Within HSEsol+SOC, the (100) surface of cesium tetrafluoroarsenate(III) (C2) (film thickness 19.0 Å) is found to have a computed direct band gap of 6.283 eV.
Within PBEsol, the point defect Ru_{Fe} in FeCoAs (P-62m) (1 out of 9) is found to have a substitution energy of 0.13 eV.
The point defect V_{Mg} (q = 0) (site 1 of 3) in Mg9LaY2 (C2/m) (36-atom cell, chemical potentials of the pure elements) was studied in r2SCAN, where its ΔE_f equals 1.62 eV.
Within PBEsol, Mg6Ga2N (Fm-3m) is found to have a B_0 of 56 GPa.